Computed values

compound & symmetry & system & functional & remark & result & measured \\
\hline
MoW3S2Te6 & Pmm2 & - & r2SCAN+rVV10 & - & lattice parameter a 3.439 Å; lattice constant b 13.97 Å; lattice parameter c 5.962 Å & - \\
CaRhZn intermetallic & C2/m & substitutional Ga impurity at the Zn site, 1 in 12 & DFT (PBEsol) & doubtful: it relaxed to a cell whose proportions differ from the given one's by over 8% & energy of substitution -0.59 eV & - \\
francium lithium magnesium telluride FrLiMgTe2 & I-4m2 & - & r2SCAN meta-GGA & - & average volume per atom 34.9 Å3/atom & - \\
hafnium nickel silicide Hf3Ni4Si2 & P31m & neutral Hf monovacancy, 27-atom cell & r2SCAN meta-GGA & - & DOS within ~0.4 eV of E_F 0.694 states/eV per atom & - \\
GaInSTe & P-3m1 & two-dimensional structure, 3 layers & OFR2 & doubtful & conduction band minimum below the vacuum level 4.94 eV & - \\
(010)-oriented Pb5S3Te2 surface & R-3m & 8.7 Å film & SOGGA & - & IP 4.57 eV & - \\
Hf6MoAl intermetallic & I4/mmm & - & HSE06 hybrid DFT & - & DOS within ~0.2 eV of E_F 0.577 states/eV per atom & - \\
Co4Pd & R-3m & (10-11) surface, 6.6 Å film & optB88-vdW & - & net spin moment 1.46 μB per atom & - \\
GaIn5P5Sb & Pmm2 & neutral In monovacancy (site 5 of 5), 24-atom cell & r2SCAN meta-GGA & doubtful: the moment doesn't fit the electron count, so bands are partly filled on this k-mesh & total spin moment per cell 1.221 μ_B; maximum atom-resolved spin moment 0.377 μ_B & - \\
scandium ruthenium iron carbide ScRuFe2C & P4/mmm & neutral Ru antisite on the Fe site, 30-atom cell, from the pure elements & HSE06 hybrid DFT & doubtful: it includes the strain energy of another functional's geometry & E_f -0.73 eV & - \\
IrPtCuAl intermetallic & F-43m & neutral Pt monovacancy, 32-atom cell, from the pure elements & BEEF-vdW & - & E_f 1.69 eV & - \\
magnesium cadmium zinc telluride MgCdZn3Te5 & R3m & (11-20) face, 4.4 Å film & AM05 & doubtful: it includes the strain energy of another functional's geometry & surface energy 0.23 J/m^2 & - \\
barium silver oxide Ba2AgO3 & Immm & substitutional Sb impurity at the Ag site, 1 in 5 & mBEEF & - & DOS within ~0.4 eV of E_F 0.108 states/eV per atom & - \\
Ru3IrNiAl5 intermetallic & P4mm & substitutional Pt impurity at the Ni site, 1 in 4 & r2SCAN+rVV10 & - & DOS within ~0.4 eV of E_F 0.457 states/eV per atom & - \\
La2CrGa6 intermetallic & Fm-3m & neutral La monovacancy, 36-atom cell & N12 & not the ground state; doubtful & total spin moment per cell 0.006 μ_B; maximum atom-resolved spin moment 0.002 μ_B & - \\
nine-layer rhombohedral RuBaO3 & - & substitutional Sn impurity at the Ru site (site 2 of 2), 1 in 6 & r2SCAN meta-GGA & - & energy of substitution -1.04 eV & - \\
scandium nitride Sc5N4 & R-3m & - & r2SCAN+D3(BJ) & - & DOS within ~0.4 eV of E_F 0.331 states/eV per atom & - \\
hafnium zinc carbide Hf2ZnC & Cmcm & (001) face, 6.7 Å film & r2SCAN meta-GGA & - & surface energy 1.86 J/m^2 & - \\
Ti4C2GeSn & P-6m2 & Mg substituting for Sn, 1 in 4 & r2SCAN meta-GGA & - & DOS within ~0.4 eV of E_F 0.393 states/eV per atom & - \\
corundum-type V2O3 & R-3c & - & r2SCAN meta-GGA & - & DOS within ~0.4 eV of E_F 0.483 states/eV per atom; spin polarization near the Fermi level 99.30 %; maximum atom-resolved spin moment 1.903 μ_B & ordered moment = 1.2 μB (for V) \\
4H-PbI2 & - & two-dimensional structure, 3 layers & HSE06@PBE & - & IP 6.68 eV & - \\
Zn7S2Te5 & R3m & neutral Zn monovacancy (site 3 of 7), 42-atom cell & HSE06 hybrid DFT & doubtful: the run may have ended in a false, metastable or unconverged electronic or spin state & calculated largest E_g near the Fermi energy 0.631 eV; calculated gap between the highest occupied and lowest unoccupied levels 0.000 eV & - \\
Y3PdCu2 intermetallic & P4/mmm & (110) face, 9.7 Å film & WC & - & DOS within ~0.2 eV of E_F 0.858 states/eV per atom & - \\
La2Rh3PdSn2 intermetallic & P3m1 & - & r2SCAN meta-GGA & - & lattice parameter a 4.555 Å; lattice parameter c 9.528 Å & - \\